{"formula": "Ru", "sg": "P63/mmc", "case": "(10-15) surface, outer planes as cut: Ru/Ru/Ru/Ru at depths of 0.0/0.1/0.8/0.9 Å", "expt.": "Ru (hcp, P63/mmc): work function = 4.71 eV (298 K)", "xc": "r²SCAN+rVV10//rev-vdW-DF2", "remark": "not checked against measurements", "work function φ [eV]": 4.66}
{"formula": "cubic Cu", "sg": "Fm3̄m, no. 225", "case": "(430) slab, stepped surface with (110) terraces, unreconstructed", "expt.": "Cu (fcc, Fm-3m): work function = 4.65 eV (polycrystal, photoelectric)", "xc": "RPBE on rescaled PBEsol geometries", "remark": "not checked against measurements", "work function φ [eV]": 4.16}